With r2SCAN+rVV10, we obtain for the clean Nb(110) surface after uptake of 13.0 S atoms/nm² (lateral cell area of 0.92 nm²) (remark: a rebuilt layer, which a real surface needn't reach; from a provisional projection) a mean ICOHP of the intact back bonds to Nb before the modification (surface Nb bonded to 1 S of the added atoms) of -1.90 eV and a mean ICOHP of the intact back bonds to Nb after the modification (surface Nb bonded to 1 S of the added atoms) of -1.72 eV.